DFT results

CuAu-I ordered InGaAs2 [P-4m2] by the study of doping limits (r2SCAN+rVV10, against HSE06's band edges) → n-type doping limit below the conduction-band bottom -0.78 eV, p-type doping limit above the valence-band top -0.67 eV
LuLaSe<sub>3</sub> [Pnma] by the study of doping limits (r2SCAN+rVV10, against HSE06's band edges) → n-type doping limit below the conduction-band bottom -1.40 eV, p-type doping limit above the valence-band top -0.10 eV
Al<sub>5</sub>Cd<sub>2</sub>LiTe<sub>10</sub> [C2] by the study of doping limits (r2SCAN+rVV10, against HSE06's band edges) → n-type doping limit below the conduction-band bottom 1.66 eV
Na<sub>3</sub>SbBr<sub>6</sub> [P2<sub>1</sub>/c] by the study of doping limits (r2SCAN+rVV10, against HSE06's band edges) → n-type doping limit below the conduction-band bottom 2.17 eV